Calculated properties

crystal	case	theory	remark	BE(Zn 2p3/2) relative to E<sub>vac</sub> of the surface prior to adsorption (single-line experimental calibration) [eV]
hydroxylated wurtzite ZnO(10-10) bearing terminal OH, bridging OH and H<sub>2</sub>O at 3.0, 3.0 and 3.0 per nm² respectively	surface Zn atom (bonded to 4 O, and to 2 O of the adsorbate; 1.2 Å below the adsorbate-free surface's top heavy atom) beside reacted acetylacetone (enol) (split into C5H7O2 (on Zn) and H (on O)), adsorbate coverage of 0.75 per nm²	PBEsol ΔSCF on r2SCAN+rVV10 geometries	its calibration, in a metal, may not carry over; other products may be lower	1025.59